With HSE06, we obtain for the (100) surface of Cs2SnCl2At2 (I4/mmm) (5.6 Å film) a valence band maximum below the vacuum level of 5.46 eV.

Calculations on WS2O (P4/mmm) with PBEsol yield a near-Fermi-level density of states (DOS, window half-width ≈ 0.4 eV) of 0.306 states/eV per atom, an arithmetic mean of the Voigt and Reuss shear moduli of 62.40 GPa, a Young's modulus (Voigt–Reuss–Hill average) of 162.5 GPa, a Poisson's ratio ν_H in the Hill approximation of 0.302, an isotropic aggregate V_P of 6.432 km/s and a v_t (polycrystal) of 3.426 km/s.

Calculations on Cs2NbBr2I4 (I4/mmm) with r2SCAN yield a near-Fermi-level density of states (DOS, window half-width ≈ 0.4 eV) of 0.778 states/eV per atom.

Calculations on Rb2PdH2(001) surface (I4/mmm) (6.3 Å slab) with HSE06 yield a valence band maximum below the vacuum level of 2.14 eV.

With r2SCAN, we obtain for Pd7Au (Fm-3m) a lattice constant a of 7.874 Å.

With HSE06, we obtain for Ti3Pt2NiSi3 (P3m1) a calculated largest energy gap near the Fermi level of 1.357 eV and a calculated ε(lowest unoccupied) − ε(highest occupied) of 1.357 eV.

Calculations on K2IrBr6 (C2/m) with PBEsol yield a near-Fermi-level density of states (DOS, window half-width ≈ 0.4 eV) of 0.690 states/eV per atom, a spin polarization near the Fermi level of -18.49 % and a maximum site-projected spin moment of 0.423 Bohr magnetons.

With MS1, we obtain for a Si_Sn^0 center in SnSi10C (Pm) (relative to the pure elements, supercell of 72 atoms) (remark: doubtful: it includes the strain energy of another functional's geometry) a ΔE_f of -0.66 eV.